Computed values

RhNi₂Ta in Amm2 was studied in r²SCAN, where its electric field gradient V_zz at Rh equals 7.29 ×10²¹ V/m² and its (V_xx − V_yy)/V_zz at the Rh site equals 0.07. niobium tetrabromide in C2/m was studied in r2SCAN+rVV10, where its electric field gradient V_zz at Nb equals 1.19 ×10²¹ V/m², its (V_xx − V_yy)/V_zz at the Nb site equals 0.18, its absolute value of eQV_zz/h at the niobium nucleus equals 9.24 MHz and its maximum niobium nuclear quadrupole resonance (NQR) frequency equals 1.54 MHz. Au3GeSb in C2/m was studied in r²SCAN, where its electric field gradient V_zz at Ge equals -4.97 ×10²¹ V/m², its (V_xx − V_yy)/V_zz at the Ge site equals 0.06, its absolute value of eQV_zz/h at the germanium nucleus equals 23.5 MHz, its maximum germanium nuclear quadrupole resonance (NQR) frequency equals 3.92 MHz, its electric field gradient V_zz at Sb equals 9.58 ×10²¹ V/m² and its (V_xx − V_yy)/V_zz at the Sb site equals 0.88. Zn₂Ni₄La in I4/mmm was studied in r²SCAN, where its electric field gradient V_zz at La equals -13.4 ×10²¹ V/m², its (V_xx − V_yy)/V_zz at the La site equals 0.00, its absolute value of eQV_zz/h at the lanthanum nucleus equals 66.9 MHz, its maximum lanthanum nuclear quadrupole resonance (NQR) frequency equals 14.3 MHz, its electric field gradient V_zz at Ni equals 4.02 ×10²¹ V/m² and its (V_xx − V_yy)/V_zz at the Ni site equals 0.16. Within r²SCAN, Ta4AlC2As in P-6m2 is found to have an electric field gradient V_zz at Al of -4.28 ×10²¹ V/m², a (V_xx − V_yy)/V_zz at the Al site of 0.00, an absolute value of eQV_zz/h at the aluminum nucleus of 15.2 MHz, a maximum aluminum nuclear quadrupole resonance (NQR) frequency of 4.55 MHz, an electric field gradient V_zz at C of 0.13 ×10²¹ V/m² and a (V_xx − V_yy)/V_zz at the C site of 0.00. GaAg₂Ba₄ in R3̄m was studied in r²SCAN, where its electric field gradient V_zz at Ag equals -0.51 ×10²¹ V/m², its (V_xx − V_yy)/V_zz at the Ag site equals 0.00, its electric field gradient V_zz at Ga equals 1.57 ×10²¹ V/m², its (V_xx − V_yy)/V_zz at the Ga site equals 0.00, its absolute value of eQV_zz/h at the gallium nucleus equals 6.50 MHz and its maximum gallium nuclear quadrupole resonance (NQR) frequency equals 3.25 MHz. BaH2TeO2F4 in Pmn21 was studied in r²SCAN, where its electric field gradient V_zz at Ba equals -6.80 ×10²¹ V/m², its (V_xx − V_yy)/V_zz at the Ba site equals 0.76, its absolute value of eQV_zz/h at the barium nucleus equals 38.8 MHz, its maximum barium nuclear quadrupole resonance (NQR) frequency equals 21.2 MHz, its electric field gradient V_zz at H equals 3.60 ×10²¹ V/m² and its (V_xx − V_yy)/V_zz at the H site equals 0.10. Within r2SCAN+rVV10, CsTl2ZnCl5 in I4/mcm is found to have an electric field gradient V_zz at Cs of -2.10 ×10²¹ V/m², a (V_xx − V_yy)/V_zz at the Cs site of 0.00, an absolute value of eQV_zz/h at the cesium nucleus of 0.174 MHz, a maximum cesium nuclear quadrupole resonance (NQR) frequency of 0.037 MHz, an electric field gradient V_zz at Tl of -8.55 ×10²¹ V/m² and a (V_xx − V_yy)/V_zz at the Tl site of 0.35. U₃NaCs₄O₁₂ in Im3̄m was studied in r²SCAN, where its electric field gradient V_zz at Cs equals 3.92 ×10²¹ V/m², its (V_xx − V_yy)/V_zz at the Cs site equals 0.00, its absolute value of eQV_zz/h at the cesium nucleus equals 0.325 MHz, its maximum cesium nuclear quadrupole resonance (NQR) frequency equals 0.070 MHz and its electric field gradient V_zz at Na equals 0.00 ×10²¹ V/m². VTiCrTe₄ in Cm was studied in r²SCAN, where its electric field gradient V_zz at Cr equals -0.19 ×10²¹ V/m², its (V_xx − V_yy)/V_zz at the Cr site equals 0.16, its absolute value of eQV_zz/h at the chromium nucleus equals 0.679 MHz, its maximum chromium nuclear quadrupole resonance (NQR) frequency equals 0.341 MHz, its electric field gradient V_zz at Ti equals 2.80 ×10²¹ V/m² and its (V_xx − V_yy)/V_zz at the Ti site equals 0.60. C₆H₅ClN₄ in P2₁/c was studied in r2SCAN+rVV10, where its electric field gradient V_zz at Cl equals 37.4 ×10²¹ V/m², its (V_xx − V_yy)/V_zz at the Cl site equals 0.25, its absolute value of eQV_zz/h at the chlorine nucleus equals 73.9 MHz and its maximum chlorine nuclear quadrupole resonance (NQR) frequency equals 37.3 MHz. CdTl₂LiCl₅ in Cmc2₁ was studied in r2SCAN+rVV10, where its electric field gradient V_zz at Li equals 0.105 ×10²¹ V/m², its (V_xx − V_yy)/V_zz at the Li site equals 0.38, its absolute value of eQV_zz/h at the lithium nucleus equals 0.102 MHz, its maximum lithium nuclear quadrupole resonance (NQR) frequency equals 0.052 MHz, its electric field gradient V_zz at Cd equals 3.93 ×10²¹ V/m² and its (V_xx − V_yy)/V_zz at the Cd site equals 0.81.